Computed values

Task: estimate the rev-vdW-DF2 result for the reaction MoO(OH)Br₂* → MoOBr₂* + OH* on Mo/Si-terminated tetragonal MoSi₂(110).
Answer: Mo-O distance in the transition state (breaking bond) 2.59 Å, magnitude of the transition state's imaginary frequency (rigid slab) 121 cm-1, net Bader charge on the adsorbate in the transition state -2.31 e and zero-point correction to the forward barrier 0.00 eV